Simulation summary

According to MACE-MPA-0 (machine-learned potential), Ge$_{6}$NbNi$_{6}$ (P6/mmm, #191) has a lowest zone-centre optic mode frequency (negative when imaginary) of -30.80 cm⁻¹.

At the r2SCAN level, C$_{4}$H$_{14}$F$_{2}$CoN$_{2}$O$_{6}$ (P2$_{1}$/c, #14) shows a lowest zone-centre optic mode frequency (negative when imaginary) of 54.44 cm⁻¹.